| Formula | Space group | Case | Functional | Remark | ¹⁹F isotropic hyperfine interaction A_iso [MHz] | Axial component b of the fluorine-19 hyperfine interaction (A∥ = a_iso + 2b) [MHz] |
|---|---|---|---|---|---|---|
| diamond cubic Si | Fd-3m | Au on Si's site next to interstitial F, charge +1, spin 1/2, about Cs symmetry, nucleus: F with 1 Si at 1.62 Å, part of the defect, 3.19 Å from the atom with the most spin | DD-PBE0 on HSE06 geometries | rough, as it's sensitive to the k-mesh | -6.01 | 4.41 |